First-principles data

1. Al2Ti6O (space group P-3m1, #164): MACE-MPA-0 (machine-learned potential) lowest optical phonon frequency at Γ (imaginary shown as negative) 112.3 cm^-1
2. Al4Y3Ge2 (space group P-62m, #189): SevenNet-l3i5 (machine-learned potential) lowest optical phonon frequency at Γ (imaginary shown as negative) 102.9 cm^-1